According to DFT-HSE06, TiAgF<sub>6</sub> (P-1, No. 2) has a lowest optical phonon frequency at Γ (imaginary shown as negative) of 53.76 cm^-1.